r²SCAN predicts that tetragonal Co₄NiIn₅ [P4/mmm] has a ħω_p of 3.37 eV, an rms band velocity at the Fermi level of 3.54 ×10⁵ m/s, a ρ·λ of 17.8 ×10⁻¹⁶ Ω m², a min. plasma freq. of 3.23 eV, a max. plasma freq. of 3.65 eV and a resistivity scaling figure of merit ρλ for the best axis of 17.0 ×10⁻¹⁶ Ω m². r2SCAN+rVV10 gives monoclinic BaAgAmS₃ [C2/m] a ħω_p of 1.10 eV, an rms band velocity at the Fermi level of 1.84 ×10⁵ m/s, a ρ·λ of 79.7 ×10⁻¹⁶ Ω m², a min. plasma freq. of 0.38 eV, a max. plasma freq. of 1.65 eV and a resistivity scaling figure of merit ρλ for the best axis of 36.3 ×10⁻¹⁶ Ω m². r²SCAN predicts that FeSi-type PtGa has a ħω_p of 3.32 eV, an rms band velocity at the Fermi level of 5.52 ×10⁵ m/s and a ρ·λ of 25.8 ×10⁻¹⁶ Ω m². r2SCAN+rVV10 gives monoclinic Y₄CuTeSe₂ [P2/m] a ħω_p of 2.89 eV, an rms band velocity at the Fermi level of 3.86 ×10⁵ m/s, a ρ·λ of 24.4 ×10⁻¹⁶ Ω m², a min. plasma freq. of 2.46 eV, a max. plasma freq. of 3.16 eV and a resistivity scaling figure of merit ρλ for the best axis of 20.5 ×10⁻¹⁶ Ω m². r²SCAN gives Ca5La [P-6m2] a ħω_p of 1.22 eV, an rms band velocity at the Fermi level of 2.43 ×10⁵ m/s, a ρ·λ of 91.9 ×10⁻¹⁶ Ω m², a min. plasma freq. of 0.13 eV, a max. plasma freq. of 1.49 eV and a resistivity scaling figure of merit ρλ for the best axis of 61.7 ×10⁻¹⁶ Ω m². r²SCAN gives LaCo5P2 [Immm] a ħω_p of 2.79 eV, an rms band velocity at the Fermi level of 2.42 ×10⁵ m/s, a ρ·λ of 16.6 ×10⁻¹⁶ Ω m², a min. plasma freq. of 2.43 eV, a max. plasma freq. of 3.15 eV and a resistivity scaling figure of merit ρλ for the best axis of 12.7 ×10⁻¹⁶ Ω m². r²SCAN gives tetragonal Mg₃Ir₄Si [I4/mmm] a ħω_p of 6.75 eV, an rms band velocity at the Fermi level of 9.95 ×10⁵ m/s, a ρ·λ of 11.1 ×10⁻¹⁶ Ω m², a min. plasma freq. of 6.49 eV, a max. plasma freq. of 6.87 eV and a resistivity scaling figure of merit ρλ for the best axis of 10.5 ×10⁻¹⁶ Ω m². r²SCAN gives cubic BaPt₄Si₁₂ [Im-3] a ħω_p of 3.90 eV, an rms band velocity at the Fermi level of 4.25 ×10⁵ m/s and a ρ·λ of 15.1 ×10⁻¹⁶ Ω m².